PBEsol gives cubic indium germanate (biaxially strained by +1.2% in the (001) plane) a calculated smallest direct gap of 1.144 eV. When unstrained In2Ge2O7 (C2/m) is measured, the band gap is 4.43 eV.
HSE06@PBE predicts that KAlHf2S5O in Amm2 has a calculated smallest direct gap of 2.330 eV.
rVV10 gives In2BAl2N5 in No. 160 a calculated smallest direct gap of 0.581 eV.
PBEsol gives ordered Cd0.25Zn0.25Hg0.5Te in No. 111 (uniaxial strain ∥ [001]: +3%) a calculated smallest direct gap of 0.210 eV.